Simulation summary

When an isolated slab with 6 metal-atom layers built from bulk P21/c Hf0.5Zr0.5O2 in the (100) orientation (lateral cell dimensions optimized, areas counted as cut, Hf and Zr on alternating atomic planes, nothing adsorbed) is calculated with r2SCAN+rVV10 (remark: not checked against measurements), the average bond length in cation layer 1 from the surface (averaged over both surfaces) is 2.078 Å, the average bond length in cation layer 2 from the surface (averaged over both surfaces) is 2.129 Å and the average bond length in cation layer 3 from the surface (averaged over both surfaces) is 2.134 Å.